Calculated properties

According to LDA, ReSSe [P3m1, No. 156] (on the lattice of WSSe) has an electronic density of states near the Fermi level (within about 0.4 eV) of 0.791 states/eV per atom and a maximum atom-resolved spin moment of 0.000 Bohr magnetons.
At the LDA level, VWO5 [Pmn21, No. 31] (-2.4% biaxial strain in the (001) plane) shows an electronic density of states near the Fermi level (within about 0.4 eV) of 0.280 states/eV per atom, a spin polarization around the Fermi energy of 54.09 % and a maximum atom-resolved spin moment of 0.667 Bohr magnetons.
At the GGA-PBE level, Ti3Mo3C4Si2 [P-3m1] shows an electronic density of states near the Fermi level (within about 0.4 eV) of 0.530 states/eV per atom.
According to SCAN, SrGeTeS6 [P-31m, No. 162] (remark: doubtful) has an electronic density of states near the Fermi level (within about 0.4 eV) of 0.606 states/eV per atom.
According to r²SCAN, Ti2CrMoAl12 [P4/mmm, No. 123] (+2.25% uniaxial strain along [100], other dimensions held) has an electronic density of states near the Fermi level (within about 0.4 eV) of 0.330 states/eV per atom, a spin polarization around the Fermi energy of -14.03 % and a maximum atom-resolved spin moment of 2.777 Bohr magnetons.
At the LDA level, ordered Hf0.25Zr0.5Ti0.25N [Imma, No. 74] (Imma order with 62% unlike pairs) shows an electronic density of states near the Fermi level (within about 0.4 eV) of 0.383 states/eV per atom.
At the r²SCAN level, ordered Ni2Ge0.75Si0.25 [P-6m2, No. 187] shows an electronic density of states near the Fermi level (within about 0.4 eV) of 0.527 states/eV per atom.
At the TPSS level, ordered HfS0.75Se0.75Te0.5 [Pm, No. 6] shows an electronic density of states near the Fermi level (within about 0.4 eV) of 0.159 states/eV per atom.